r²SCAN+rVV10 predicts that the band of the bend of CH bonded to two C and Ru (mixed with the C-C stretch of CH bonded to two C and Ru; the highest in wavenumber of 3 such; 2 modes per cell) at the reacting site before the step O-Ru(EtCp)* + N2H4 → O-Ru(NHNH2)* + EtCpH (earlier: Ru(EtCp)(dmpd) binds at O-H and loses dmpd as Hdmpd; dmpd = 2,4-dimethylpentadienyl) on α-cristobalite SiO2(101) slab bearing 4.9 single silanols (≡Si-OH) per square nanometer of surface (1.6 nm² supercell) has a relative contribution of the named vibration to the band of 46 %. r²SCAN+rVV10 predicts that the band of the antisymmetric deformation of CH3 bonded to N (mixed with the antisymmetric deformation of CH3 bonded to C; scissor of CH2 bonded to C and N; 5 modes per cell) at the reacting site before the step N-Hf(NH2)(NEtMe)2* + NH3 → N-Hf(NH2)2(NEtMe)* + HNEtMe (earlier: Hf(NEtMe)4 binds at N-H and loses NEtMe as HNEtMe, then NH3 replaces the grafted group's NEtMe with NH2, releasing HNEtMe) on β-Si3N4(0001) with surface densities of 6.0 nm⁻² for NH2 and 6.0 nm⁻² for NH (1.5 nm² supercell) has a relative contribution of the named vibration to the band of 59 %. r²SCAN+rVV10 predicts that the band of the Hf-O stretch of OH bonded to Hf (mixed with the motion of the slab's own bonds; one mode per cell) at the reacting site before the step O-H* + ZnEt2 → O-ZnEt* + C2H6 on hydroxylated m-HfO2(-111) surface (OH coverage: 2.3 nm⁻² terminal, 2.3 nm⁻² bridging) (1.3 nm² supercell) (remark: less sure, as it couples to atoms that were held) has a relative contribution of the named vibration to the band of 52 %. r²SCAN+rVV10 gives the band of the skeletal bend at C bonded to two C, O and Ru (mixed with the rock of CH3 bonded to C; the 2nd highest in wavenumber of 4 such; one mode per cell) at the reacting site after the step Cu(acac)2 → Cu(acac)* + acac* on bare Ru(0001) (1.0 nm² cell) (remark: the product may have lower forms) a relative contribution of the named vibration to the band of 23 %. r²SCAN+rVV10 gives the band of the bend of OH bonded to Mo and two Zr (mixed with the bend of OH bonded to two Zr; the higher in wavenumber of 2 such; one mode per cell) at the reacting site after the step O-H* + MoO2Cl2 → O-MoO2Cl* + HCl on hydroxyl-covered monoclinic ZrO2(001) with 7.5 bridged OH groups per nm² (1.1 nm² supercell) (remark: the product may have lower forms) a relative contribution of the named vibration to the band of 69 %. r²SCAN+rVV10 predicts that the band of the In-O stretch of OH bonded to Al and In (mixed with the bend of OH bonded to Al and In; the lower in wavenumber of 2 such; one mode per cell) at the reacting site before the step O-H* + O-AlMe2* → (O)2AlMe* + CH4 (earlier: AlMe3 monomer binds at O-H and loses Me as CH4) on a-InGaZnO4 with 6.9 surface OH sites per nm² (1.2 nm² supercell) (remark: one small patch, and a learned potential made the glass; noisy force constants; less sure, as it couples to atoms that were held) has a relative contribution of the named vibration to the band of 44 %. r²SCAN+rVV10 predicts that the band of the bend of SiH bonded to three Si (mixed with the bend of SiH bonded to Ge and two Si; 2 modes per cell) at the reacting site before the step H* + H* → H2(g) (at the two atoms of one dimer (Si-H and Si-H)) on otherwise clean Si0.75Ge0.25(001)-2×1 (2.4 nm² cell) has a relative contribution of the named vibration to the band of 73 %. r²SCAN+rVV10 gives the band of the skeletal bend at C bonded to three C and Ru (the 2nd highest in wavenumber of 4 such; one mode per cell) at the reacting site after the step Ru(EtCp)2 → C14H17Ru* + H* (Ru(EtCp)2 dissociates at a C-H bond of an ethyl's CH3) on Ir(111) + 1/4 ML O (fcc hollows, 2×2) (1.0 nm² supercell) (remark: the product may have lower forms) a relative contribution of the named vibration to the band of 54 %. r²SCAN+rVV10 predicts that the band of the bend of CH bonded to two C (mixed with the C-C stretch of CH bonded to two C; bend of CH bonded to two C and Si; the 4th highest in wavenumber of 7 such; one mode per cell) at the reacting site after the step Si-H* + CoCp2 → Si-C5H5* + CoH(C5H5) on 2×1-reconstructed (100) face of silicon with one hydrogen atom chemisorbed on every dimer atom (1.2 nm² supercell) (remark: the product may have lower forms) has a relative contribution of the named vibration to the band of 41 %.